Computed values

Pb<sub>2</sub>ZnSe<sub>3</sub> (I4/mmm) | MACE-MPA-0 (machine-learned potential) | C<sub>11</sub> 52.14 GPa | C<sub>12</sub> 24.46 GPa | C<sub>13</sub> 0.96 GPa | C<sub>33</sub> 23.02 GPa | C<sub>44</sub> -0.65 GPa
RuCoCu<sub>2</sub> (Fm-3m) | SevenNet-l3i5 (machine-learned potential) | C<sub>11</sub> 195.3 GPa | C<sub>12</sub> 208.3 GPa | C<sub>44</sub> 117.8 GPa
LaPt<sub>3</sub>B (Pm-3m), at 4 GPa | PET-OMat-S (machine-learned potential) | C<sub>11</sub> 255.9 GPa | C<sub>12</sub> 138.1 GPa | C<sub>44</sub> -17.52 GPa
HfSi<sub>5</sub>N<sub>8</sub> (I-4) | LDA (remark: doubtful: the cell is unstable against strain in DFT) | C<sub>11</sub> 151.9 GPa | C<sub>12</sub> 408.0 GPa | C<sub>13</sub> 192.9 GPa | C<sub>33</sub> 268.1 GPa | C<sub>44</sub> 120.3 GPa
CdTiSb<sub>2</sub> (R3m) | PET-OMAD-S (machine-learned potential) | C<sub>11</sub> 73.94 GPa | C<sub>12</sub> 73.37 GPa | C<sub>13</sub> 5.87 GPa | C<sub>33</sub> 67.48 GPa | C<sub>44</sub> 3.46 GPa
HfGeO<sub>4</sub> (P-4m2) | MACE-MPA-0 (machine-learned potential) | C<sub>11</sub> 271.8 GPa | C<sub>12</sub> 268.9 GPa | C<sub>13</sub> 64.11 GPa | C<sub>33</sub> 163.0 GPa | C<sub>44</sub> -302.2 GPa
VWC2 (P-6m2) | SevenNet-l3i5 (machine-learned potential) | C<sub>11</sub> 331.8 GPa | C<sub>12</sub> 359.9 GPa | C<sub>13</sub> 63.43 GPa | C<sub>33</sub> 710.2 GPa | C<sub>44</sub> 59.62 GPa
TiAuAg2 (P4/mmm) | EAM (force field) | C<sub>11</sub> 119.8 GPa | C<sub>12</sub> 138.2 GPa | C<sub>13</sub> 119.1 GPa | C<sub>33</sub> 127.3 GPa | C<sub>44</sub> 55.30 GPa
MgCuO2 (P-6m2) | MACE-MPA-0 (machine-learned potential) (remark: doubtful: the cell is unstable against strain in DFT) | C<sub>11</sub> 143.2 GPa | C<sub>12</sub> 153.4 GPa | C<sub>13</sub> 105.0 GPa | C<sub>33</sub> 260.3 GPa | C<sub>44</sub> 68.75 GPa
Pt2MnGa (Fm-3m) | r²SCAN (remark: doubtful: the cell is unstable against strain in DFT) | C<sub>11</sub> 139.4 GPa | C<sub>12</sub> 210.3 GPa | C<sub>44</sub> 74.84 GPa
AgTaS<sub>3</sub> (R3c) | MACE-MPA-0 (machine-learned potential) | C<sub>11</sub> 73.33 GPa | C<sub>12</sub> 89.14 GPa | C<sub>13</sub> 57.26 GPa | C<sub>33</sub> 90.32 GPa | C<sub>44</sub> 1.62 GPa
HfZr<sub>2</sub>SiO<sub>8</sub> (I-4) | MACE-MPA-0 (machine-learned potential) | C<sub>11</sub> 318.3 GPa | C<sub>12</sub> 224.2 GPa | C<sub>13</sub> 125.2 GPa | C<sub>33</sub> 302.7 GPa | C<sub>44</sub> -1.43 GPa